Simulation summary

| crystal | symmetry | theory | remark | energy of mixing from BaYAs and BaYSb in the I4/mmm structure [meV/atom] |
|---|---|---|---|---|
| Ba2Y2SbAs | #63 | vdW-DF-C09 | doubtful: it includes the strain energy of another functional's geometry | 17.69 |